Compound & Case & Theory & Remark & Result \\
\hline
amorphous SiO2 with 4.1 OH per nm² & reaction O-H* + HfCl4 → O-HfCl3* + HCl at a full inhibitor layer of pivalic acid (bound by tBuCOOH + OH* → C5H9O2* + H2O; 2.8 per nm²), 1.45 nm² cell, gas at 10 Pa & transition-state theory on ωB97M-V//r²SCAN+rVV10 & not checked against measurements; one patch of a glass that a learned potential made; the slab has a lower form; with estimated vibrations & log10 of the net rate per site in s⁻¹, ignoring competing reactions (150 °C) 4.0; log10 of the net rate per site in s⁻¹, ignoring competing reactions (250 °C) 4.1; log10 of the net rate per site in s⁻¹, ignoring competing reactions (350 °C) 3.8 \\
amorphous Si$_3$N$_4$ film surface with NH$_2$ and NH site densities of 4.3 and 4.3 nm⁻², respectively & reaction Ru(C6H6)(chd) → Ru(C6H6)* + chd (Ru(C6H6)(chd) = (benzene)(1,3-cyclohexadiene)ruthenium) at a full inhibitor layer of acetylacetone (enol) (bound by Hacac + NH2* → C5H7O2* + NH3; 3.4 per nm²), 10 Pa gas pressure, 1.16 nm² cell & transition-state theory on optB88-vdW//r²SCAN+rVV10 & not checked against measurements; a structure isn't fully relaxed; from a constrained structure, not a true saddle; its edge-sharing tetrahedra may be unusually reactive; one patch of a glass that a learned potential made; other bonds change too; the final products' energy is unknown; the slab has a lower form; with estimated vibrations & log10 of the net rate per site in s⁻¹, ignoring competing reactions (150 °C) -78.6; log10 of the net rate per site in s⁻¹, ignoring competing reactions (250 °C) -63.7; log10 of the net rate per site in s⁻¹, ignoring competing reactions (350 °C) -53.6 \\
bare Ru(0001) & reaction [C2H5O]* + Hf(MeCp)2Me(OMe) → Me* + [C2H5O]Hf(MeCp)2(OMe) (Hf(MeCp)2Me(OMe) = methoxo(methyl)bis(methylcyclopentadienyl)hafnium) at a full inhibitor layer of ethanol (bound by EtOH → C2H5O* + ½ H2; 5.7 per nm²), less one molecule per cell,, 1.57 nm² cell, gas at 10 Pa & transition-state theory on rev-vdW-DF2//r²SCAN+rVV10 & not checked against measurements; an unconfirmed saddle; the separated products may be too high; with estimated vibrations & log10 of the net rate per site in s⁻¹, ignoring competing reactions (150 °C) -15.6; log10 of the net rate per site in s⁻¹, ignoring competing reactions (250 °C) -13.5; log10 of the net rate per site in s⁻¹, ignoring competing reactions (350 °C) -12.0 \\
a-HfO$_2$ (6.7 OH/nm²) & reaction OH* + Hacac → acac* + H2O (Hacac = acetylacetone (enol)), 10 Pa gas pressure, 1.19 nm² cell & transition-state theory on rev-vdW-DF2//r²SCAN+rVV10 & this method missed its lab check on sticking probabilities; one patch of a glass that a learned potential made & log10 of the net rate per site in s⁻¹, ignoring competing reactions (150 °C) 4.4; log10 of the net rate per site in s⁻¹, ignoring competing reactions (250 °C) 4.3; log10 of the net rate per site in s⁻¹, ignoring competing reactions (350 °C) 4.0; log10 of the net rate per site in s⁻¹, ignoring competing reactions (450 °C) 3.6 \\
a-Al$_2$O$_3$ (7.2 OH/nm²) & reaction [C6H5N]H* + Mo(NMe2)4 → [C6H5N]Mo(NMe2)3* + HNMe2 (Mo(NMe2)4 = tetrakis(dimethylamido)molybdenum) at a full inhibitor layer of aniline (bound by aniline + OH* → C6H6N* + H2O; 4.5 per nm²), less one molecule per cell,, 10 Pa gas pressure, 1.11 nm² cell & transition-state theory on HSE06-D3(BJ)//r²SCAN+rVV10 & not checked against measurements; an unconfirmed saddle; its electronic state is in doubt; one patch of a glass that a learned potential made; the separated products may be too high; the slab has a lower form; with estimated vibrations & log10 of the net rate per site in s⁻¹, ignoring competing reactions (150 °C) -27.9; log10 of the net rate per site in s⁻¹, ignoring competing reactions (250 °C) -23.6; log10 of the net rate per site in s⁻¹, ignoring competing reactions (350 °C) -20.7 \\